Calculated properties

CuInSTe (Cc, no. 9), P on the Te site, substitution level 1/8 | hybrid DFT (HSE06) | calculated largest Eg near the Fermi energy 1.003 eV | calculated energy gap between occupied and unoccupied states 0.000 eV